First-principles data

Crystal; Space group; Case; Functional; Remark; Result
gas-phase reaction Si(iBu)4 → Si(iBu)3 + iBu; -; -; PBE0-D3(BJ); -; "reactant Si-C distance to the leaving group 1.893 Å; summed Wiberg-Mayer bond order to the departing ligand 0.88; inverse compliance constant of the breaking bond 263 N/m; q_Bader(leaving ligand) in the reactant -0.70 e; bond snapping energy (electronic, unrelaxed fragments) 408 kJ/mol"
non-crystalline SiO2 with 4.1 surface OH groups per square nanometer; -; "reaction OctSH → C8H17S* + H* (by S-H scission, opening one of the surface's Si-O bonds; OctSH = 1-octanethiol), 2.90 nm² periodic slab, gas held at 10 Pa"; transition-state theory on r2SCAN+rVV10; "this method missed its lab check on sticking probabilities; a lower path may exist; one patch of a glass that a learned potential made; the product can fall back, so it assumes a further step that takes 1 s; the slab has a lower form; with estimated vibrations"; "common logarithm of the net per-site reaction rate in s⁻¹ at 150 °C, competition from other reactions ignored -11.9; common logarithm of the net per-site reaction rate in s⁻¹ at 250 °C, competition from other reactions ignored -12.3; common logarithm of the net per-site reaction rate in s⁻¹ at 350 °C, competition from other reactions ignored -12.8; common logarithm of the net per-site reaction rate in s⁻¹ at 450 °C, competition from other reactions ignored -13.1"
substitutional Mn on the Se site in freestanding 2H-WSe2 monolayer; -; -; r2SCAN+rVV10; "a lower bound, as the guest's own compounds aren't counted; not checked against measurements"; "W-rich formation energy for charge state q = 0, with manganese supplied from α-Mn 2.12 eV; Se-rich formation energy for charge state q = 0, with manganese supplied from α-Mn 2.93 eV"
MoO2 adsorbed on the Mo(321) surface precovered with 16.2 × 10^14 Si atoms/cm²; -; surface cell area 1.11 nm²; r2SCAN+rVV10//rev-vdW-DF2; "the same calculation in rev-vdW-DF2 missed its lab check on clean surfaces; the surface itself rearranges"; "adsorption energy (negative values indicate binding) -6.52 eV; ΔE_ads relative to the clean surface (positive = weaker adsorption) 1.51 eV"
polar orthorhombic HfO2; Pca21, no. 29; C-F pair (C_O–F_O), ground-state structure at each charge state q; DFT (r2SCAN); "unreliable, as a carrier is only weakly bound; not checked against measurements"; "minimum principal component of the elastic dipole tensor, charge state -3, Fermi level at the valence band maximum (positive for expansion) 5.6 eV; intermediate principal value of the elastic dipole tensor (positive = expansive) for charge state -3, Fermi level at the VBM 19.9 eV; highest elastic dipole principal value for the defect with charge -3, Fermi level at the top of the valence band (expansion positive) 28.4 eV"
FCO⁺ formation from gas-phase HCOF (e⁻ + HCOF → FCO⁺ + H + 2e⁻); -; -; r2SCAN-D4//ωB97X-D3(BJ); not checked against measurements; 0 K thermochemical limit for the reaction 13.62 eV
p(2×2)-O/Ir(111) (0.25 ML, fcc hollow); -; "surface Ir atom (bonded to O and 9 Ir, and to Zn of the adsorbate; 1.2 Å below the adsorbate-free surface's top heavy atom; one of 3 alike) beside reacted ZnEt2 (split into C2H5Zn (on Ir) and C2H5 (on Ir)), adsorption density 0.98 nm⁻²"; PBEsol ΔSCF on r2SCAN+rVV10 geometries; "its lab check passed, but had no case like this; other products may be lower"; "iridium 4f7/2 electron binding energy below the Fermi level after calibration against a single experimental peak 60.66 eV; Ir 4f7/2 binding energy shift relative to the substrate peak -0.15 eV"
gas-phase dissociation SnF(dmamp) → Sn(dmamp) + F; -; dmamp: 1-dimethylamino-2-methyl-2-propoxo; ωB97M-V//ωB97X-D3(BJ); not checked against measurements; dissociation energy at 0 K 5.53 eV
short-circuited W(110)/Hf0.5Zr0.5O2(001)/W(110) capacitor with a polar Pca2_1 film; -; abrupt-interface single-domain slab with 8 cation planes, ordered cation arrangement, -2% equibiaxial strain, film lattice imposed in plane on bcc W, zero of polarization at cubic fluorite; RPBE on r2SCAN+rVV10 geometries; not checked against measurements; E_z in the film (+z along the out-of-plane polarization) 1.2 MV/cm
orthorhombic ZrSi2; Cmcm, no. 63; Cu substituting for Si, Si site, Wyckoff 4c, nearest neighbor Si, d_NN = 2.60 Å; LAK + defect scattering theory; not checked against measurements; direction-averaged residual resistivity per atomic percent in the dilute limit 22.7 μΩ cm per at.%
substitutional Cl at the Si site 2.5 Å below the Ni/Si-terminated NiSi(111) surface; -; indices refer to a cell with b < a < c; BEEF-vdW on rescaled rev-vdW-DF2 geometries; the same calculation in rev-vdW-DF2 missed its lab check on pure metals; "substitution energy ΔE_sub (Cl source: HCl gas minus 0.5 H2, Si sink: solid Si) 3.20 eV; energy of the impurity at this site relative to the same kind of site 4.9 Å deep (negative means more stable here) 0.06 eV"
the gas-phase ion-pair formation e⁻ + AlEtCl → AlEt⁺ + Cl⁻ + e⁻; -; -; r2SCAN-D4//ωB97X-D3(BJ); not checked against measurements; 0 K thermochemical limit for the reaction 7.69 eV
polar Pca2₁ Hf0.5Zr0.5O2 with cation-site Y and anion-site F fractions of 6.25% and 3.12% respectively; -; unstressed, disorder represented by a single Hf15Zr15Y2O62F2 quasirandom cell; DFT (r2SCAN); not checked against measurements; direction-averaged optical permittivity 4.76
amorphous 1:2:1 indium-gallium-zinc oxide; -; "Ga atom (with a share of the trapped electrons; neighbours O at 1.89, 1.94, 1.95 and 2.07 Å; nearest metal In at 2.75 Å; 1.75 Å from the defect) at an O vacancy (charge 0; the missing O was bonded to 1 In and 2 Ga; nearest metals In at 1.6 Å, Ga at 1.7 Å, Ga at 2.1 Å, Ga at 3.5 Å and Ga at 3.7 Å)"; DFT (r2SCAN); "such values missed their lab check; a learned potential made the glass"; "C_Q(⁷¹Ga) 21.8 MHz; asymmetry parameter of the nuclear quadrupole interaction 0.14"
tetragonal Hf2Si; I4/mcm, no. 140; 0.2 at% Hf above stoichiometry; PBEsol + transition-state theory with r2SCAN vibrations; "the same calculation in r2SCAN missed its lab check on diffusion in compounds; a lower path may exist"; "Arrhenius activation energy of the c-axis mass-transport diffusion coefficient of Hf (not the tracer coefficient) at 300 °C 2.43 eV; log10 of the mass-transport (non-tracer) diffusion coefficient of Hf along the c axis in cm²/s at 100 °C -36.4; log10 of the mass-transport (non-tracer) diffusion coefficient of Hf along the c axis in cm²/s at 300 °C -24.9; log10 of the mass-transport (non-tracer) diffusion coefficient of Hf along the c axis in cm²/s at 400 °C -21.7"
an extra Li atom in hydrogenated amorphous carbon (a-C:H) with 36% H; -; charge +1, Fermi level at mid-gap, mean over cells' lowest sites; PBEsol on r2SCAN geometries; "not checked against measurements; the glass is a bond-switching model"; "solution energy referenced to bulk Li -0.05 eV; E_sol vs. isolated Li atom -1.73 eV"